r²SCAN gives CuPt (P-6m2) an ε2^inter(0.5 eV) of 36, an ε2^inter(0.75 eV) of 36, an ε2^inter(1 eV) of 35, an ε2^inter(1.25 eV) of 26, an ε2^inter(1.5 eV) of 23 and an ε2^inter(2 eV) of 17. r2SCAN+rVV10 gives ScY4Te5 (I4/m) an ε2^inter(0.5 eV) of 27, an ε2^inter(0.75 eV) of 9.3, an ε2^inter(1 eV) of 5.3, an ε2^inter(1.25 eV) of 4.1, an ε2^inter(1.5 eV) of 3.6 and an ε2^inter(2 eV) of 2.8.